In4S3Se3 (P2/m) (-3% biaxial strain in the (001) plane) was studied in optB88-vdW (remark: doubtful: the gap is so narrow that the bands may be crossed or inverted), where its calculated minimum direct band gap equals 0.246 eV.

Within PBEsol, Hf2Zr2SnS10 (P-3m1, trigonal) (+1.5% (0001) biaxial strain, out-of-plane dimension fixed) is found to have a calculated minimum direct band gap of 1.340 eV.